## RhPd (R-3m, rhombohedral), under biaxial strain of +2.25% in the (0001) plane, other dimensions fixed
PET-MAD-S 1.6 (machine-learned potential) results
strain-induced change in total energy: 21.35 meV atom⁻¹
mean biaxial stress (tension positive): 10.10 GPa

## bcc Fe (Im-3m)
DFT (PBEsol) results
elastic constant C12: 171.8 GPa
elastic constant C44: 124.8 GPa
maximum local spin moment: 2.111 μB
Hill-averaged Poisson ratio: 0.301
longitudinal wave velocity of the polycrystalline aggregate: 6.474 km s⁻¹
transverse wave speed c_T in a polycrystalline solid: 3.457 km s⁻¹
measured: C12 135 GPa (α, single crystal, 298 K), C44 117 GPa (bcc), ordered moment 2.22 μB (bcc, for Fe, polarised neutron diffraction), Poisson's ratio 0.28 (α, 293 K), longitudinal speed of sound 5957 m/s (293 K, soft iron), transverse speed of sound 3.25 km/s (bcc, 298 K)

## BaTaS3 (P63/mmc), on the lattice of BaTiS3
r2SCAN+D3(BJ)-ATM results
mean density of states in a window of roughly ±0.2 eV centred on E_F: 0.259 states/eV per atom

## ordered Cd0.5Zn0.5S0.5Se0.5 (P3m1, trigonal)
PET-MAD-S 1.6 (machine-learned potential) results
volume per atom: 24.0 Å³/atom